Ta2N (P-31m), interstitial O atom (O_i), at 1 bar O2, assuming no compound formation by PBEsol on rescaled r2SCAN geometries (remark: not checked against measurements; beyond the dilute limit, so only a formal value) => log₁₀ c_eq (dissolved O atoms per host atom, T = 100 °C) 18.8, log₁₀ c_eq (dissolved O atoms per host atom, T = 400 °C) 8.1, log₁₀ c_eq (dissolved O atoms per host atom, T = 800 °C) 3.2
Pt (Fm-3m), O at a vacancy trap site, exposed to O2 gas at 1 bar, equilibrium vacancy population, compound formation suppressed by RPBE on rescaled r2SCAN geometries (remark: not checked against measurements; run without spin, though r2SCAN would give the crystal moments) => log₁₀ c_eq (dissolved O atoms per host atom, T = 100 °C) -22.4, log₁₀ c_eq (dissolved O atoms per host atom, T = 400 °C) -14.1, log₁₀ c_eq (dissolved O atoms per host atom, T = 800 °C) -10.2